DFT results

Formula & Space group & Case & Theory & Result \\
\hline
GaIn$_2$As$_2$Sb & I$\bar{4}$m2 & substitutional Cd on the In site ($\mathrm{Cd_{In}}$), 1 out of 10 & r2SCAN & a 4.277 Å; c 18.67 Å; average distance from the dopant site to its 4 nearest neighbors 2.703 Å; change in cell volume per atom -0.508 % \\
MoAl5 & R-3c & Zr substituting for Mo, 1 in 8 & r2SCAN & a 4.929 Å; c 26.34 Å; average distance from the dopant site to its 12 nearest neighbors 2.839 Å; change in cell volume per atom 1.528 % \\